Computed values

Compound  Symmetry  Case  Theory  Remark  Result
BaSr3Au8Al4Sn4  #107  -  DFT-r2SCAN  doubtful  density of states within about 0.4 eV of the Fermi level 0.392 states/eV per atom
HfCo2Al5  #139  -  HSE03  -  density of states within about 0.4 eV of the Fermi level 0.271 states/eV per atom
B5N4As  #44  -  DFT-HSE06  -  density of states within about 0.4 eV of the Fermi level 0.007 states/eV per atom
ZrCu5  #191  Hf_Zr, 1/6 substitution  OFR2  -  density of states within about 0.4 eV of the Fermi level 0.692 states/eV per atom
LaAu5Ga2Sn  #123  -  DFT-HSE06  -  density of states within about 0.4 eV of the Fermi level 0.338 states/eV per atom
Mg5Si3  #140  -  DFT-HSE06  -  density of states within about 0.4 eV of the Fermi level 0.226 states/eV per atom
Y3Cu7Zn2  #12  neutral Vac_Y (16-fold site), periodic cell with 36 atoms  vdW-DF3-opt1  -  density of states within about 0.4 eV of the Fermi level 0.569 states/eV per atom
Ti3W3Al2C4  #156  Mo_Ti (site 3 of 3), with 16.7% molybdenum  r2SCAN+SOC  -  density of states within about 0.4 eV of the Fermi level 0.474 states/eV per atom
Cu2SnTe3  Cm  Pt substituting for Sn, 1 in 5  DFT-PBEsol  -  density of states within about 0.4 eV of the Fermi level 0.328 states/eV per atom
Sc5As3  #193  neutral Vac_Sc (15-fold site), periodic cell with 48 atoms  DFT (LDA)  -  density of states within about 0.4 eV of the Fermi level 0.813 states/eV per atom
TiWB2  Amm2  neutral B vacancy (site 1 of 2), 28-atom cell  DFT-r2SCAN  -  density of states within about 0.4 eV of the Fermi level 0.279 states/eV per atom
TaW3SSe7  Pm  -  DFT-r2SCAN  -  density of states within about 0.4 eV of the Fermi level 0.253 states/eV per atom
TaNb5C6  #164  S_C (site 3 of 3), 1/24 substitution  DFT-PBEsol  -  density of states within about 0.4 eV of the Fermi level 0.324 states/eV per atom
HfNb2Ti3C6  C2/m  Si substituting for C (site 2 of 2), 1 in 18  DFT (LDA)  -  density of states within about 0.4 eV of the Fermi level 0.299 states/eV per atom
MgHf4N5  I4/m  neutral H interstitial, 30-atom cell  DFT-r2SCAN  -  density of states within about 0.4 eV of the Fermi level 0.189 states/eV per atom
TiCo2NiSi5  #156  Nb_Ti, 1/4 substitution  HSE12s  -  density of states within about 0.4 eV of the Fermi level 0.274 states/eV per atom
Sc2C  P-3m1  Lu substituting for Sc, 1 in 18  r2SCAN+SOC  -  density of states within about 0.4 eV of the Fermi level 0.730 states/eV per atom
L12 VIr3  -  Au_Ir, 1/24 substitution  DFT-HSE06  -  density of states within about 0.4 eV of the Fermi level 0.417 states/eV per atom
Hf2CrN3  #71  -  DFT-r2SCAN  -  density of states within about 0.4 eV of the Fermi level 0.290 states/eV per atom; spin polarisation near the Fermi level 1.56 %; largest spin moment on one atom 2.841 μB
Ag12InSn3  #123  -  DFT-HSE06  -  density of states within about 0.4 eV of the Fermi level 0.278 states/eV per atom
Ag2Ga2SSe3  #1  -  MGGAC  -  density of states within about 0.4 eV of the Fermi level 0.101 states/eV per atom
Y5Ge3C  #193  Sn_Ge, with 8.33% tin  DFT-HSE06  -  density of states within about 0.4 eV of the Fermi level 0.362 states/eV per atom
TaMo3Se7Te  #156  neutral O_i, periodic cell with 36 atoms  DFT-r2SCAN  doubtful: the cells may differ in a second way, such as a distortion that only some of them made, so their differences needn't come from the stated change  density of states within about 0.4 eV of the Fermi level 0.244 states/eV per atom
MgYSn2  #123  Li_Mg, 1/8 substitution  DFT-PBEsol  -  density of states within about 0.4 eV of the Fermi level 0.482 states/eV per atom